DFT results

| formula | symmetry | system | functional | calculated maximum bandgap in the neighbourhood of the Fermi energy [eV] | calculated electronic gap between occupied and empty levels [eV] |
|---|---|---|---|---|---|
| Zn6S5Se | No. 21 | neutral V_{S} defect (site 1 of 3), 24-atom cell | DD-RSH-CAM | 2.784 | 2.784 |
| KLaTi2O6 | No. 123 | - | LDA | 1.805 | 1.805 |